{"compound": "a-SiO2 with a surface OH coverage of 4.1 per nm²", "system": "tetrakis(tert-butoxo)hafnium adsorbed on a full inhibitor layer of (dimethylamino)trimethylsilane (bound by SiMe3(NMe2) + H* → SiC3H9* + C2H7N; 2.8 per nm²), less one molecule per cell,, supercell area 1.45 nm², p_gas = 10 Pa", "method": "transition-state theory on rev-vdW-DF2//r2SCAN+rVV10", "remark": "not checked against measurements; one patch of a glass that a learned potential made; the slab has a lower form; with estimated vibrations", "log10 θ_eq of the intact molecule at 250 °C, neglecting reactions": -10.0}